Calculated properties

Y<sub>2</sub>Co<sub>3</sub>Ge in R-3m was studied in r2SCAN meta-GGA (remark: doubtful: the cells may be in different spin or electronic states, so their differences needn't come from the stated change), where its density of states within about 0.4 eV of the Fermi level equals 1.034 states/eV per atom.